Calculated properties

formula; symmetry; case; functional; remark; result
rock-salt ZnO; -; (110) biaxial strain, ε∥ = -3%, ε⊥ = 0; rigid-ion Morse (force field); -; "strain energy 26.04 meV per atom; direction-averaged in-plane stress σip (positive for tension) -16.70 GPa"
Sn3C2Ge; P6_3mc; (11-20) in-plane biaxial strain of +3%; PBEsol; doubtful; strain energy 16.60 meV per atom
lithium zinc nitride (LiZnN); F-43m; (110) in-plane biaxial strain of +1.6%; PBE+D3; -; "strain energy 4.425 meV per atom; direction-averaged in-plane stress σip (positive for tension) 3.952 GPa"
tantalum molybdenum nitride (TaMo2N3); P-6m2; uniaxial [0001] strain of +1%; PET-OMat-S (machine-learned potential); -; "strain energy 2.145 meV per atom; σ (uniaxial, tension positive) 6.447 GPa"
zirconium titanium oxide (ZrTiO4); I-4m2; uniaxial [110] strain of -1.2%; LDA; -; "strain energy 0.780 meV per atom; σ (uniaxial, tension positive) -1.593 GPa"
intermetallic KNi2In9; P6/mmm; (11-20) biaxial strain, ε∥ = +2%, ε⊥ = 0; PET-OMat-S (machine-learned potential); -; "strain energy 4.974 meV per atom; direction-averaged in-plane stress σip (positive for tension) 1.526 GPa"
zinc-blende ZnS; F-43m; -0.75% uniaxial strain along [111]; MACE-MPA-0 (machine-learned potential); -; "strain energy 0.411 meV per atom; σ (uniaxial, tension positive) -0.862 GPa"
ScAlGa2N4; R3m; +0.8% biaxial strain in the (0001) plane; PBE; -; "strain energy 1.959 meV per atom; direction-averaged in-plane stress σip (positive for tension) 4.116 GPa"
Ge2CO2; -; 2D form, ε_biax = -3% in plane; PBEsol; -; "strain energy 22.05 meV per atom; avg. in-plane σ2D (tension > 0) -6.295 N/m"
strontium silicide (Sr5Si3); I4/mcm; (001) in-plane biaxial strain of +0.5%; PBEsol; -; "strain energy 0.218 meV per atom; direction-averaged in-plane stress σip (positive for tension) 0.332 GPa"
B-type Sc2O3; C2/m; uniaxial [001] strain of +4.5%; MACE-MPA-0 (machine-learned potential); -; "strain energy 17.57 meV per atom; σ (uniaxial, tension positive) 9.995 GPa"
zinc-blende InP; F-43m; -2% biaxial strain in the (001) plane; Vashishta (force field); -; "strain energy 6.226 meV per atom; direction-averaged in-plane stress σip (positive for tension) -1.997 GPa"
PdPb4; Ccce; +1% uniaxial strain along [010]; MACE-MPA-0 (machine-learned potential); -; "strain energy 0.293 meV per atom; σ (uniaxial, tension positive) 0.323 GPa"
SiO2; P6_222; +1.5% [1-100] uniaxial strain, lateral dimensions fixed; non-SCC DFTB (tight binding); -; "strain energy 1.898 meV per atom; σ (uniaxial, tension positive) 3.117 GPa"
TiO2; P3221; +1.5% biaxial strain in the (0001) plane, other dimensions held; GFN1-xTB (tight binding); -; "strain energy 2.830 meV per atom; direction-averaged in-plane stress σip (positive for tension) 1.742 GPa"
hafnium zirconium titanium oxide (Hf2ZrTiO8); P-42m; (001) biaxial strain, ε∥ = -4.5%, ε⊥ = 0; SevenNet-l3i5 (machine-learned potential); -; "strain energy 74.59 meV per atom; direction-averaged in-plane stress σip (positive for tension) -26.00 GPa"
MgZnO2; R3m; -0.8% biaxial strain in the (0001) plane; PBE+D3; -; "strain energy 1.198 meV per atom; direction-averaged in-plane stress σip (positive for tension) -1.717 GPa"
In2Ga2N3As; Pmm2; (100) biaxial strain, ε∥ = +1.5%, ε⊥ = 0; PBEsol; -; "strain energy 5.655 meV per atom; direction-averaged in-plane stress σip (positive for tension) 3.828 GPa"
intermetallic CoNiAl; P3m1; (10-10) in-plane biaxial strain of -0.75%; EAM (force field); -; "strain energy 1.150 meV per atom; direction-averaged in-plane stress σip (positive for tension) -2.119 GPa"
intermetallic AgCuAl3; P3m1; (0001) in-plane biaxial strain of -1.6%; PET-OMat-S (machine-learned potential); -; "strain energy 4.398 meV per atom; direction-averaged in-plane stress σip (positive for tension) -2.695 GPa"
Ba2Zr2N3F3; P4mm; -1.5% biaxial strain in the (001) plane; PET-OMAD-S (machine-learned potential); -; "strain energy 5.142 meV per atom; direction-averaged in-plane stress σip (positive for tension) -3.140 GPa"
intermetallic Fe5Co4Ni; P4/mmm; (001) in-plane biaxial strain of +1%; EAM (force field); -; "strain energy 0.796 meV per atom; direction-averaged in-plane stress σip (positive for tension) 1.144 GPa"
zirconium titanium nitride (Zr3Ti4N7); C2/m; uniaxial [001] strain of -1.6%; PET-OMAD-S (machine-learned potential); -; "strain energy 3.306 meV per atom; σ (uniaxial, tension positive) -6.429 GPa"
Al2AsSb; R3m; (0001) biaxial strain, ε∥ = +1.6%, ε⊥ = 0; r2SCAN; doubtful: it includes the strain energy of another functional's geometry; strain energy 14.41 meV per atom
magnesium titanium oxide (Mg2Ti3O8); P6_3mc; uniaxial [0001] strain of -0.75%; PBEsol; -; "strain energy 0.308 meV per atom; σ (uniaxial, tension positive) -1.108 GPa"
K2La2SiC3O12; Pm; (001) in-plane biaxial strain of +1.5%; PBEsol; -; "strain energy 0.698 meV per atom; direction-averaged in-plane stress σip (positive for tension) 0.604 GPa"
AlGa3P4; P-43m; -3% biaxial strain in the (001) plane; PET-OMAD-S (machine-learned potential); -; "strain energy 14.36 meV per atom; direction-averaged in-plane stress σip (positive for tension) -3.934 GPa"
cubic BaTiO3; Pm-3m; (111) in-plane biaxial strain of -3%; PBEsol; -; "strain energy 30.53 meV per atom; direction-averaged in-plane stress σip (positive for tension) -13.51 GPa"
molybdenum thallium telluride (Mo3TlTe3); P6_3/m; (10-10) in-plane biaxial strain of -1%; PBEsol; -; "strain energy 2.174 meV per atom; direction-averaged in-plane stress σip (positive for tension) -1.349 GPa"
beta-Ag2Te; P21/c; -3% biaxial strain in the (010) plane; r2SCAN; -; "strain energy 13.88 meV per atom; direction-averaged in-plane stress σip (positive for tension) -3.276 GPa"
hafnium zirconium niobium oxide (HfZr2NbO8); Pmm2; uniaxial [001] strain of -1.6%; PBE; -; "strain energy 2.484 meV per atom; σ (uniaxial, tension positive) -4.194 GPa"
yttrium lutetium oxide (Y3LuO6); R3; (0001) in-plane biaxial strain of +2.4%; PBE; doubtful; strain energy 14.85 meV per atom